Simulation summary

1. GaN, Mn_Ga–Si_Ga center, charge 0, Cs symmetry, local vibrational mode: the 2nd highest of 8: r²SCAN (remark: may lie within the host's longitudinal optical band) ²⁸Si→³⁰Si isotope shift of the harmonic frequency for the defect's Si atom -5.6 cm⁻¹, harmonic wavenumber shift Δν for ¹⁵N-for-¹⁴N substitution at one nitrogen atom 1.78 Å from the defect's silicon -2.5 cm⁻¹